initially clean α-Al₂O₃(0001) after substitution of O by 2 F (0.7 nm⁻²), recoil ejection of F from the surface, PKA: F with 3 F–Al bonds to the surface, depth from topmost atom: 2.33 Å, E_PKA = 14.97 eV, direction: outward normal, cell: 1.37 nm², temperature: 0 K, one trajectory; r²SCAN molecular dynamics; magnetization integrated over the atomic spheres of the F at 43.19 fs 0.00 Bohr magnetons; magnetization integrated over the atomic spheres of the F at 52.34 fs 0.26 Bohr magnetons
initially bare cubic TaN(100), then modified (added F: 5.2 per nm²), recoil ejection of F from the surface, outward normal impulse on an outermost fluorine atom bound to 1 surface tantalum atom, recoil energy 6.21 eV, one trajectory in a 0.77 nm² simulation cell at 0 K; r²SCAN molecular dynamics (remark: the fragment may still share charge with the slab where its flight was stopped); magnetization integrated over the atomic spheres of the F at 7.09 fs 0.00 Bohr magnetons; magnetization integrated over the atomic spheres of the F at 15.59 fs 0.00 Bohr magnetons; magnetization integrated over the atomic spheres of the F at 24.29 fs 0.02 Bohr magnetons; magnetization integrated over the atomic spheres of the F at 36.88 fs 0.35 Bohr magnetons; magnetization integrated over the atomic spheres of the F at 51.23 fs 0.44 Bohr magnetons